Computed values

| Formula | Symmetry | Case | measured | Functional | Remark | Result |
|---|---|---|---|---|---|---|
| monoclinic NbWSe4 | Cm | - | - | r2SCAN | - | theoretical band-gap energy 0.0 eV |
| tetragonal YZr2Rh3 | P4/mmm | - | - | r2SCAN+SOC | - | volume 19 Å³ per atom |
| Ti2RhPtPb2 | P-6m2 | - | - | HSE06 | - | incompressibility 142 GPa |
| t-HfO2 | - | ε_biax = +3% in the (110) plane | - | PBEsol | - | strain energy per atom 23.52 meV per atom; mean in-plane stress σ_∥ (positive = tensile) 11.06 GPa |
| orthorhombic Nb2WTiSi4 | Pmm2 | - | - | PBEsol | - | incompressibility 179 GPa |
| Ag2Na3H5 | C2/m | on the lattice of K2Na3H5 | - | HSE06 | - | theoretical direct band gap 2.430 eV |
| tetragonal CdHgS2 | I-42d | (100) plane strained biaxially by +1.5%, remaining dimensions unchanged | - | PBEsol | - | lowest zone-center optical phonon frequency (negative if imaginary) 33.67 cm⁻¹ |
| monoclinic AuInSTe | Cc | - | - | HSE06 | doubtful: two programs disagree under PBEsol | volume 31 Å³ per atom |
| vacancy-ordered double perovskite Cs2ZrBr6 | - | - | formation enthalpy -1665 kJ/mol (298 K) | HSE06 | - | E_f -1.9 eV atom⁻¹ |
| monoclinic In3AsS3 | Cm | uniaxial [001] strain of +1.5% | - | HSE06 | - | theoretical band-gap energy 1.1 eV |
| VB3 | C2/m | - | - | PBEsol | - | volume 8 Å³ per atom |
| Y2CoSn3 | Cm | - | - | HSE06 | - | E_f -0.5 eV atom⁻¹ |
| MgZr2Rh | P4mm | at 4.5 GPa | - | HSE06 | - | lowest zone-center optical phonon frequency (negative if imaginary) 135.3 cm⁻¹ |
| AlB2-type ErSi2 | - | - | - | PBEsol | not the ground state; without LO-TO splitting | highest Γ-point phonon frequency 450 cm⁻¹ |
| AuInSn | P4/nmm | - | - | HSEsol | - | volume 22 Å³ per atom |
| Ba3SrMg2S6 | Cm | - | - | PBEsol | - | incompressibility 41 GPa |